* Pb2TiSnO6 (I4mm): DFT (PBEsol) (remark: doubtful: the cell and its end members may not have kept one structure) energy of mixing from PbTiO3 and PbSnO3 in the P4mm structure 3.214 meV/atom